With rev-vdW-DF2//r2SCAN+rVV10, we obtain for hexafluoroacetylacetone (enol) adsorbed on fluorinated bixbyite Y2O3(111), with 3.1 bridging F per nm² (non-dissociative adsorption, θ = 0.52 nm⁻²) (remark: not checked against measurements; at best metastable, as a reacted form is lower in r2SCAN+rVV10) an adsorption energy (negative if bound) of -2.11 eV. Calculations on the reaction TiCp2(NH)* + H* → TiCp(NH)* + CpH* on N/Ti-terminated TiN(100) with harmonic transition-state theory on r2SCAN+rVV10//rev-vdW-DF2 (remark: the same calculation in rev-vdW-DF2 missed its lab check on barriers; only an estimate, as no saddle converged) yield a log10 of the forward rate constant in s⁻¹ (200 °C, per site at unit coverages) of 3.2, a log10 of the forward rate constant in s⁻¹ (300 °C, per site at unit coverages) of 5.1, a log10 of the forward rate constant in s⁻¹ (400 °C, per site at unit coverages) of 6.4 and a log10 of the backward rate constant in s⁻¹ (300 °C, per site at unit coverages) of 10.1. Calculations on the surface reaction CH3OH* → CH3O* + H* over Mo(110) in the presence of 2.3 adsorbed acac groups per nm² (1.75 nm² cell, acac: acetylacetonate) with optB88-vdW//rev-vdW-DF2 (remark: not checked against measurements; the layer has a lower arrangement that the search missed) yield a reaction energy (each species adsorbed separately) of -1.17 eV. Calculations on the reaction SiH3N(CH3)2* → N(CH3)2* + SiH3* on Si-terminated NbSi2(10-12) precovered with 9.1 Cl per nm² (1.53 nm² cell) with RPBE//rev-vdW-DF2 (remark: the layer has a lower arrangement that the search missed; the surface itself rearranges; the layer rearranges into a higher form than its reference, and a lower one may exist; the search may have missed a lower arrangement of the layer; may include a further rebuilding of the surface; it binds differently on the clean surface) yield an energy of the transition state less that on the clean surface, both relative to the gas of 2.61 eV.